Computed values

Calculations on a nearest-neighbor V_O–Sr_Zr pair in m-zirconium dioxide (charge +1, spin 1/2, on the O site with 3 Zr at a mean 2.09 Å, about C1 symmetry, nucleus: Zr with 7 O at 2.02 to 2.38 Å, 2.34 Å from the atom with the most spin) with HSE06 hybrid DFT (remark: this charge is never the stable one; the isotropic part is numerically unsure by about 3 MHz; the isotropic part lacks core polarization) yield a ⁹¹Zr isotropic hyperfine coupling constant of 11.4 MHz.
With r2SCAN meta-GGA, we obtain for an O atom (bonded to 2 In and 2 Zn; 2.88 Å from the defect) at an O vacancy (charge 0; the missing O was bonded to 3 In and 1 Zn; nearest metals In at 2.2 Å, In at 2.3 Å, Zn at 2.4 Å, Zn at 3.2 Å and Zn at 3.2 Å) in a-In–Ga–Zn–O with cation ratio In:Ga:Zn = 2:1:3 (remark: not checked against measurements; a learned potential made the glass; it may ionize in a larger cell; includes a lasting rearrangement of the glass; with the core hole its sign may differ) an O 1s XPS binding energy shift (initial-state approximation) referenced to the mean of all O sites in the defect-free film of 0.71 eV and a defect-induced initial-state shift in the O 1s binding energy of the same atom of 0.14 eV.
Calculations on an H atom (neighbours Zn at 1.68 Å (which has 3 O), In at 1.91 Å (5 O); nearest O at 2.66 and 2.75 Å) at an O vacancy holding two H (charge 0; as two H on metals; the missing O was bonded to 2 In and 2 Zn; nearest metals Zn at 1.8 Å, In at 2.2 Å, In at 2.4 Å, Zn at 2.6 Å and Ga at 3.3 Å) in a-In–Ga–Zn–O with cation ratio In:Ga:Zn = 1:1:2 with LAK on r2SCAN geometries (remark: such values missed their lab check, which had only other elements; a learned potential made the glass) yield a ²H NMR quadrupolar coupling parameter C_Q of 0.055 MHz and an asymmetry parameter η of the electric field gradient tensor of 0.50.
Calculations on the etch step *Al + *NH2 + HF(g) → *Al-F + NH3(g) (HF turning NH2 into NH3; once the site has reacted with 1 HF) on AlN(10-10), with one F on each top Al and one H on each top N (0.93 nm² cell) with RPBE//r2SCAN+rVV10 (remark: not checked against measurements; a higher saddle may lie on the way; the saddle covers only a later part of the step; the saddle covers only part of the step) yield a backward barrier from the surface-bound products of 1.48 eV.
Calculations on diffusion of the interstitial B along the coincidence interface of Al3Sc(111) with Ti-terminated TiN(111) (matched at 1:4 surface cells, rotated by 0°, TiN strained by -3.4% and -3.4%) with DFT (PBEsol) (remark: the same calculation in r2SCAN missed its lab check; an idealized interface) yield an activation energy for migration along [101̄] of 1.42 eV, an activation energy for migration along [1̄21̄] of 1.42 eV, a migration barrier along the easiest direction, referenced to bulk of -0.22 eV and a migration barrier in the easiest direction minus the bulk's, plus the segregation energy of -0.72 eV.
Calculations on Cr on Zn's site in zinc-blende ZnS (F-43m) (in its lowest form at each charge) with r2SCAN meta-GGA (remark: not checked against measurements) yield an isotropic elastic dipole in charge state -1 with the Fermi level at the VBM (positive for lattice expansion) of 1.5 eV.
Calculations on the reaction Ni(acac)2(g) + SiH(CH3)3(g) → Ni(s) + SiH3OC(CH3)(CHC(CH3)(O))(g) + 7/2 C2H4(g) + CO2(g) (acac: acetylacetonate) with optB88-vdW//rev-vdW-DF2 (remark: this method missed its lab check, putting depositions too far uphill) yield a reaction energy (electronic) of 3.51 eV, a reaction free energy ΔG(T = 200 °C, p_i = 1 bar for each gas) of 0.61 eV, a reaction free energy ΔG(T = 300 °C, p_i = 1 bar for each gas) of 0.07 eV and a reaction free energy ΔG(T = 400 °C, p_i = 1 bar for each gas) of -0.45 eV.
Calculations on iron on a tungsten site at a coherent twin boundary (CTB) on (112) in cubic tungsten (Im3̄m, No. 229) with r2SCAN meta-GGA (remark: not checked against measurements) yield a segregation energy at the site closest to the fault plane (negative = bound) of 0.096 eV and a segregation energy at the lowest-energy site near the fault (negative = bound) of -0.304 eV.
With DFT (PBEsol), we obtain for a single Co adatom on Al(111) with Mo in a quarter of its top layer (remark: functionals disagree on its spin; the added element's arrangement is assumed) a d_min(adatom–Al) at the saddle point of the lowest-energy hopping path of 2.25 Å, a transition-state height above the clean surface's topmost atom, for the lowest-barrier hop of 1.50 Å, a q_Bader at the saddle point of the easiest hop of -1.41 e and an absolute value of the Hirshfeld-projected spin moment on the adatom, easiest-hop TS of 1.19 μB.
Calculations on a surface Ga atom (bonded to 4 O, and to O of the adsorbate; 1.9 Å below the adsorbate-free surface's top heavy atom) beside the adsorbed product of the step OH* + H2O2 → OOH* + H2O on hydroxylated β-Ga2O3(010), with 5.8 terminal OH and 5.8 bridging OH per nm² (coverage 0.73 per nm²) with r2SCAN ΔSCF on r2SCAN+rVV10 geometries (remark: its lab check passed, but had no case like this; its calibration, in a metal, may not carry over; the product may have lower forms) yield a Ga 2p3/2 BE (vs. E_vac of the adsorbate-free surface, one-point calibration to experiment) of 1122.53 eV.
Calculations on the gas-phase dissociative ionization e⁻ + W(CO)5(SMe2) → W(CO)4(SMe2)⁺ + CO + 2 e⁻ with r2SCAN-D4//ωB97X-D3(BJ) (remark: not checked against measurements) yield a thermochemical threshold at 0 K of 9.27 eV.
With optB88-vdW on rev-vdW-DF2 geometries, we obtain for an ordered monolayer of the phosphonic acid C6H7O3P (R-PO(OH)2 → RPO3H* + ½ H2, R = phenyl) on bare Pt(111) (3.75 molecules per nm², 1 per cell) (remark: not checked against measurements; noisy by about 0.05 eV) a Φ_bare of 6.00 eV.
Calculations on an H atom (neighbours Zn at 1.68 Å (which has 3 O), In at 2.34 Å (4 O), In at 2.38 Å (5 O); nearest O at 2.61 and 2.89 Å) at an O vacancy holding two H (charge +2; as one H on metal and a hydroxyl; the missing O was bonded to 2 In and 2 Zn; nearest metals Zn at 1.8 Å, In at 2.4 Å, In at 2.4 Å, Zn at 2.8 Å and Zn at 3.6 Å) in amorphous indium zinc oxide with an atomic In:Zn ratio of 1:5 with r2SCAN meta-GGA (remark: such values missed their lab check, which had only other elements; a learned potential made the glass) yield a ²H NMR quadrupolar coupling parameter C_Q of 0.046 MHz and an asymmetry parameter η of the electric field gradient tensor of 0.32.
With r2SCAN+rVV10, we obtain for a free-standing (110) film of 8 cation layers cut from monoclinic (P21/c) Hf0.5Zr0.5O2 (Hf and Zr in alternate planes, with 3 HCl taken up on each face per 38 Å² cell) (remark: not checked against measurements) a surface stress f_xx (x along the 5.27 Å cell edge, tensile > 0) of -1.47 N/m, a surface stress perpendicular to the 5.27 Å cell edge (tensile positive) of -2.17 N/m and a magnitude of the surface shear stress along the 5.27 Å cell edge of 0.79 N/m.
With PBE0-D3(BJ) on r2SCAN+rVV10 geometries, we obtain for the reaction Nb-O + HBr → Nb-Br + H-O of one molecule with one Nb-O bond in amorphous-phase Nb₂O₅ (at one 1.91 Å bond picked as typical, with the attacked Nb bonded to 5 O, and the leaving O to 2 Nb at an angle of 151° to the bond) (remark: a learned potential made the glass) a calculated band gap at Γ of the host cell before the molecule is added of 5.09 eV.
With RPBE on r2SCAN+rVV10 geometries, we obtain for one Cr atom on free-standing pristine graphene, at 2% biaxial tension (remark: not checked against measurements; assumes that the spin changes freely) an E_b for penetration through the sheet, from the landing site of 7.15 eV.